## Ti2CaO4 (Cmcm, orthorhombic), Sn_Ti center, site fraction 1/12
r²SCAN results
density of states within about 0.4 eV of the Fermi energy: 0.392 states/eV per atom

## Sn3TiSr (P6_3/mmc, hexagonal), (11-20) surface plane, 3.5 Å thick film
r²SCAN results
theoretical E_gap: 0.00 eV

## Al2Ga5N5AsP (Cm, monoclinic)
r²SCAN results
ΔE_mix vs. Cm Ga5Al2N5P2 and Cm Ga5Al2N5As2: 2.476 meV atom⁻¹

## Zn3Hg2STe4 (Cm, monoclinic)
Stillinger-Weber (force field) results
volume per atom: 28.6 Å³ per atom

## Sc3Rh2Ag (P4/mmm), (110) surface, 4.5 Å film
HSE06 results
E_vac − EF: 3.52 eV

## CaRbBrI2 (P2_1/m, monoclinic)
PBEsol results
harmonic mean of the directional hole effective masses: 1.736 m_e
Hill-averaged shear modulus GH: 5.44 GPa
polycrystalline Young's modulus (Hill): 14.06 GPa
VRH Poisson's ratio: 0.292
polycrystalline longitudinal sound velocity: 2.227 km s⁻¹

## SnPbSe2 (R-3m, rhombohedral), (11-20) surface plane, 6.4 Å thick film
PET-OMat-S (machine-learned potential) results
surface energy per unit area: 0.45 J m-2

## Mn2TaHf (P4/mmm, tetragonal), Sc_Hf center, site fraction 1/8
PBEsol results
substitution energy: 0.60 eV